Computed values

In the lab, Fe2Zr (Fd-3m) shows a = 7.07 Å (cubic). When C15 Fe2Zr is calculated with vdW-DF2, the lattice constant a is 7.163 Å. We ran LC-ωPBE on Ca5B3O9F (space group Cm, monoclinic) (r²SCAN-relaxed geometry) and found that its theoretical band gap is 11.6 eV.